Formula & System & Functional & Remark & Segregation energy from its most stable form, off the lattice sites beside an empty Si site, in bulk NiSi2 (negative if bound) (most stable site) [eV] \\
\hline
C substituting for Si at the metastable form of the coincidence interface of Si-terminated NiSi2(111) with N-terminated TiN(111) & one solute atom per 0.88 nm², matched at 7:12 surface cells, rotated by 10.9°, TiN strained by -2.8% and -2.8% & DFT-r2SCAN & not checked against measurements; an idealized interface, with no sites tried inside the TiN; the clean interface may be only metastable; the solute relaxes over 1 Å off that site & -2.01 \\